DFT results

Q: What does PBEsol on r2SCAN geometries give for one impact of a neutral 25 eV Xe atom on surface obtained by adding 13.5 F atoms per nm² to pristine Si(100) with tilted dimers in p(2×2) order (0° incidence, line of flight 0.72 Å from F located 1.0 Å above the top and 1.81 Å from Si located 0.2 Å under the top, surface temperature 0 K, at the frame of greatest force on the projectile) (remark: not checked against measurements; one trajectory, not a mean)?
A: The potential energy relative to the slab at rest and the projectile at infinity is 5.03 eV.

Task: estimate the HSE06 on r2SCAN geometries result for one impact of a neutral 25 eV Ar atom on hydroxylated monoclinic HfO2(-111), with 2.3 terminal OH and 2.3 bridging OH per nm², after 4.6 exchanges per nm² of OH for F (incident along the normal, aimed at a point 0.1 Å from the highest Hf atom, on a line that passes 1.88 Å from F 0.6 Å above the top and 0.10 Å from Hf 0.4 Å below the top, slab at 0 K, at the moment of the greatest force on the projectile) (remark: not checked against measurements; one trajectory, not a mean).
Answer: potential energy relative to the slab at rest and the projectile at infinity 20.69 eV

Task: estimate the PBEsol on r2SCAN geometries result for one impact of a neutral 25 eV Ar atom on α-cristobalite SiO2(101) with 4.9 Cl per nm² (incident along the normal, on a line that passes 1.52 Å from Cl 1.5 Å above the top and 1.48 Å from Si 0.5 Å below the top, slab at 0 K, at the moment of the greatest force on the projectile) (remark: not checked against measurements; one trajectory, not a mean).
Answer: potential energy relative to the slab at rest and the projectile at infinity 6.42 eV